Computed values

Q: What does r²SCAN give for ordered Ga0.375Al0.625P0.875As0.125 [No. 160] (biaxially strained by -1.5% in the (0001) plane)?
A: The electron effective mass is 0.34 m₀.

Q: What does HSE give for Ge2SnCl7F [No. 8]?
A: The electron effective mass is 0.70 m₀.

Task: estimate the GGA-PBEsol result for BaCuTeF [P4/nmm].
Answer: electron effective mass 0.33 m₀

Q: What does GGA-PBEsol give for K2SiAsP [No. 46]?
A: The electron effective mass is 0.77 m₀.